C6H16Cl2N4O10 in P21/c
functional: r2SCAN+rVV10
electron occupation of the 2p subshell per nitrogen atom: 3.9
mean energy of the filled nitrogen 2p states measured from the valence band edge: -6.57 eV
electron occupation of the 3p subshell per chlorine atom: 1.4
mean energy of the filled chlorine 3p states measured from the valence band edge: -8.28 eV

Pd3As2S8 in P-3m1, No. 164
functional: r2SCAN+rVV10
valence-band separation E_v1 − E_v2: 0.00 eV

Cu2Au7 in P-62m, No. 189
functional: DFT (r2SCAN)
interband contribution to ε_2 at 3 eV: 7.6
interband contribution to ε_2 at 5 eV: 4.7

Ba2Sr3Ga5Sn in P-6m2, No. 187
functional: DFT (r2SCAN)
g(E_F): 0.20 per eV per atom

YRh3 in R-3m, No. 166
functional: DFT (r2SCAN)
single-crystal elastic constant C11: 288 GPa
single-crystal elastic constant C12: 143 GPa
single-crystal elastic constant C13: 112 GPa
single-crystal elastic constant C33: 308 GPa
single-crystal elastic constant C44: 39.8 GPa
single-crystal elastic constant C14: 18.3 GPa

CuCNH2S2 in P212121, No. 19
functional: DFT (r2SCAN)
minimum N–H interatomic distance: 1.01 Å
minimum C–N interatomic distance: 1.32 Å
minimum C–S interatomic distance: 1.72 Å
minimum Cu–S interatomic distance: 2.26 Å

Sr2Ir5Ga4 in Fmmm, No. 69
functional: DFT (r2SCAN)
interband contribution to ε_2 at 0.5 eV: 83
interband contribution to ε_2 at 0.75 eV: 55
interband contribution to ε_2 at 1 eV: 44
interband contribution to ε_2 at 1.25 eV: 28
interband contribution to ε_2 at 1.5 eV: 20
interband contribution to ε_2 at 2 eV: 12

Zr6ZnBi in Pm-3
functional: DFT (r2SCAN)
N_4d(E_F) of Zr in states/(eV·Zr atom): 1.05
N_3d(E_F) of Zn in states/(eV·Zn atom): 0.026
N_6s(E_F) of Bi in states/(eV·Bi atom): 0.029
N_6p(E_F) of Bi in states/(eV·Bi atom): 0.30

Fe2Pd3Pt3 in Pmmm, No. 47
functional: DFT (r2SCAN)
electron occupation of the 3d subshell per iron atom: 6.3
centre of gravity of the occupied Fe 3d states with respect to the Fermi energy: -4.18 eV
electron occupation of the 4d subshell per palladium atom: 9.3
centre of gravity of the occupied Pd 4d states with respect to the Fermi energy: -3.23 eV
electron occupation of the 5d subshell per platinum atom: 9.0
centre of gravity of the occupied Pt 5d states with respect to the Fermi energy: -3.45 eV

La4As3S in P2/c, No. 13
functional: r2SCAN+rVV10
computed E_g: 0.00 eV

Ag3RuCl2F6 in C2/m, No. 12
functional: DFT (r2SCAN)
Cl quadrupolar coupling constant C_Q (absolute value): 17.0 MHz
max. NQR freq. (Cl): 9.54 MHz

Y3SnSe2 in C2/c
functional: hybrid DFT (HSE06)
computed E_g (with SOC): 0.00 eV

Zn3ScAlO6 in R3m
functional: DFT (r2SCAN)
volume: 11.2 A^3/atom

C15H14F3N3O3 in P-1, No. 2
functional: hybrid DFT (HSE06)
computed lowest direct bandgap: 3.79 eV
computed E_g (with SOC): 3.76 eV

Sr2Ir3O8 in C2/m, No. 12
functional: DFT (r2SCAN)
V_zz at the Sr nucleus: -5.10 ×10²¹ V/m²
EFG asymmetry parameter η at the Sr site: 0.49
Sr quadrupolar coupling constant C_Q (absolute value): 37.6 MHz
max. NQR freq. (Sr): 6.15 MHz

Ag25Bi3O18 in P-3, No. 147
functional: DFT (r2SCAN)
electron occupation of the 4d subshell per silver atom: 9.7
mean energy of the filled silver 4d states measured from the valence band edge: -3.16 eV
electron occupation of the 6s subshell per bismuth atom: 1.5
mean energy of the filled bismuth 6s states measured from the valence band edge: -8.88 eV
electron occupation of the 6p subshell per bismuth atom: 1.3
mean energy of the filled bismuth 6p states measured from the valence band edge: -4.53 eV

NaTa2Te4 in C2/m, No. 12
functional: r2SCAN+rVV10
V_zz at the Na nucleus: -0.46 ×10²¹ V/m²
EFG asymmetry parameter η at the Na site: 0.33
Na quadrupolar coupling constant C_Q (absolute value): 1.16 MHz
max. NQR freq. (Na): 0.589 MHz
V_zz at the Ta nucleus: 11.4 ×10²¹ V/m²
EFG asymmetry parameter η at the Ta site: 0.63

BaAuSnTe3 in P21/m, No. 11
functional: r2SCAN+rVV10
volume: 33.3 A^3/atom

V12AuSi3 in Pmmm, No. 47
functional: DFT (r2SCAN)
E_f: -0.40 eV/atom

In7GaO12 in C2/c, No. 15
functional: DFT (r2SCAN)
conduction-band effective mass normal to the (001) plane: 0.21 mₑ
electron effective mass along b: 0.21 mₑ
effective electron mass in the a direction: 0.21 mₑ

wurtzite HgTe in P63mc
functional: r2SCAN+rVV10
single-crystal elastic constant C11: 60.7 GPa
single-crystal elastic constant C12: 37.5 GPa
single-crystal elastic constant C13: 28.9 GPa
single-crystal elastic constant C33: 74.0 GPa
single-crystal elastic constant C44: 10.6 GPa

Yb2CuOsO6 in C2/m, No. 12
functional: DFT (r2SCAN)
magnetization M: 0.00 μ_B/atom

Ag7Au3 in C2/m
functional: DFT (r2SCAN)
single-crystal elastic constant C46: 2.6 GPa

Ba2AlSn3 in Cm
functional: DFT (r2SCAN)
V_zz at the Al nucleus: 0.38 ×10²¹ V/m²
EFG asymmetry parameter η at the Al site: 0.40
Al quadrupolar coupling constant C_Q (absolute value): 1.36 MHz
max. NQR freq. (Al): 0.397 MHz

Hf2ZrTi3N6 in C2/m, No. 12
functional: DFT (r2SCAN)
plasma energy: 6.50 eV
root mean square (RMS) electron velocity on the Fermi surface: 6.69 ×10⁵ m/s
ρλ: 8.15 ×10⁻¹⁶ Ω m²
ħω_p,min: 6.21 eV
plasma frequency along the direction where it is highest: 6.68 eV
ρλ along the most favorable axis: 7.79 ×10⁻¹⁶ Ω m²

Cs2CeS3 in Cmcm, No. 63
functional: r2SCAN+rVV10
single-crystal elastic constant C11: 29.8 GPa
single-crystal elastic constant C12: 16.5 GPa
single-crystal elastic constant C13: 9.5 GPa
single-crystal elastic constant C22: 41.4 GPa
single-crystal elastic constant C23: 19.0 GPa
single-crystal elastic constant C33: 41.3 GPa

Am2O2I in C2/m
functional: DFT (r2SCAN)
volume: 22.6 A^3/atom

Mn2NiZn9 in P-1, No. 2
functional: DFT (r2SCAN)
(ρλ)_max (worst transport axis): 19.7 ×10⁻¹⁶ Ω m²

TaMoO5 in C2/c
functional: r2SCAN+U shifted to the HSE06 gap
computed energy difference ΔE (absorption onset minus band gap): 0.34 eV
direct absorption edge (α = 10 μm⁻¹): 3.05 eV
absorption coefficient at 589 nm from direct transitions: 1.1 per μm
ideal solar conversion efficiency of a 0.5 micron thick PV cell without phonon-assisted absorption: 18.5 %

MnSiF6 in P21/c, No. 14
functional: r2SCAN+U
electron occupation of the 3d subshell per manganese atom: 5.1
mean energy of the filled manganese 3d states measured from the valence band edge: -1.23 eV
electron occupation of the 3p subshell per silicon atom: 0.6
mean energy of the filled silicon 3p states measured from the valence band edge: -6.55 eV
electron occupation of the 2p subshell per fluorine atom: 5.7
mean energy of the filled fluorine 2p states measured from the valence band edge: -4.27 eV

Ca3PdAu in P21/c, No. 14
functional: DFT (r2SCAN)
(ρλ)_max (worst transport axis): 36.8 ×10⁻¹⁶ Ω m²

YTaC2 in R-3m, No. 166
functional: DFT (r2SCAN)
N(E_F) including spin-orbit coupling: 0.15 per eV per atom
atomization energy per atom with SOC: 7.33 eV/atom